Calculated properties

PBEsol predicts that Mn₄Ru₂AlGa₅ (I4mm, No. 107) (remark: not the ground state; doubtful: it relaxed to a cell whose proportions differ from the given one's by over 8%) has a ΔE_mix vs. P4/mmm Mn₂RuAl₃ and P4/mmm Mn₂RuGa₃ of -8.772 meV/atom, a Hill-averaged Poisson ratio of 0.333, a vL (polycrystal) of 5.455 km s⁻¹, a shear sound speed (polycrystalline) of 2.732 km s⁻¹ and a Debye temperature from elastic wave velocities of 390.0 K.